When cobalt at the Σ5 (001) twist grain boundary in face-centered cubic iridium (energetically preferred site, 0.74 nm² of boundary area per solute atom) is calculated with DFT-r2SCAN, the shortest Co-Ir distance from the solute is 2.65 Å, the Bader charge of the Co solute is 0.57 e, the Hirshfeld magnetic moment of the Co solute is 1.89 μB and the Voronoi volume of the Co solute is 13.5 Å³.